First-principles data

crystal & case & method & remark & thermodynamic transition level ε(+3/+2) relative to the valence band maximum of amorphous In2O3 [eV] \\
\hline
Ga_In + H near the interface of amorphous HfO2 on amorphous In2O3 & 3.1 Å into the amorphous In2O3 from interface 1 & r2SCAN meta-GGA & one site in one model; a metastable level in HSE06; the glass itself may hold the carrier; involves a charge at which the stack's own anions bond to each other; the same calculation in HSE06 missed its lab check & 1.08 \\